First-principles data

Within r2SCAN+rVV10, Ag8Se (I4/mmm) is found to have a net magnetization of 0.00 μB/atom.
Within r2SCAN, U4Ni2C5 (Pmmm, no. 47) is found to have a net magnetization of 0.00 μB/atom.